Within r²SCAN, trigonal CCr4NZn2 in P-3m1, No. 164 is found to have an elastic constant (C11) of 284 GPa, an elastic constant (C12) of 55.3 GPa, an elastic constant (C13) of 70.9 GPa, an elastic constant (C33) of 266 GPa, an elastic constant (C44) of 96.6 GPa and an elastic constant (C14) of -2.3 GPa. Within r2SCAN+rVV10, monoclinic Br3CsZn in C2/m, No. 12 is found to have an elastic constant (C11) of 16.4 GPa, an elastic constant (C12) of 10.3 GPa, an elastic constant (C13) of 8.9 GPa, an elastic constant (C22) of 25.5 GPa, an elastic constant (C23) of 12.5 GPa and an elastic constant (C33) of 19.3 GPa.